First-principles data

SnInScTe4, sheet by PET-MAD-S 1.6 (machine-learned potential) => heat of formation -0.70 eV atom⁻¹
TaIrP (Pnma) by BLYP (remark: doubtful: it includes the strain energy of another functional's geometry) => heat of formation -0.45 eV atom⁻¹
In3Al5As3Sb5 (R3m) by DFT (LDA) (remark: doubtful: it includes the strain energy of another functional's geometry) => heat of formation -0.18 eV atom⁻¹
Al1 K1 Te2 (No. 140) by AM05 (remark: doubtful: it includes the strain energy of another functional's geometry) => heat of formation -0.80 eV atom⁻¹
Al2 Mn1 Nb1 Pt4 (No. 123) by DFT-PBEsol (remark: not the ground state) => heat of formation -0.64 eV atom⁻¹
Al1 La1 Pt1 (No. 12) by OFR2 (remark: doubtful: it includes the strain energy of another functional's geometry) => heat of formation -1.00 eV atom⁻¹
Ca2 O10 Sb2 U1 (No. 12) by SevenNet-0 (machine-learned potential) => heat of formation -2.28 eV atom⁻¹
Bi1 Rb1 Sn1 (No. 186) by DFT (LDA) => heat of formation -0.34 eV atom⁻¹